Within DD-PBE0 on HSE06 geometries, ruthenium at the indium position in c-In2O3 (charge +2, spin 3/2, on the In site with 6 O at a mean 2.18 Å, about S6 symmetry, nucleus: In with 6 O at 2.11 to 2.24 Å, 3.85 Å from the atom with the most spin, mean of 6 alike) (remark: the isotropic part lacks core polarization) is found to have an A_iso(¹¹⁵In) of 3.03 MHz and a ¹¹⁵In dipolar hyperfine coupling T (A∥ = A_iso + 2T) of 0.69 MHz.

A zinc vacancy in GaInO4Zn in P2/m, monoclinic (Ga and Zn ordered in rows, charge -1, spin 1/2, about Cs symmetry, nucleus: In with 6 O at 2.14 to 2.21 Å, 3.98 Å from the atom with the most spin) was studied in r²SCAN on HSE06 geometries (remark: this charge is never the stable one; the isotropic part lacks core polarization), where its A_iso(¹¹⁵In) equals -17.1 MHz and its ¹¹⁵In dipolar hyperfine coupling T (A∥ = A_iso + 2T) equals -0.17 MHz.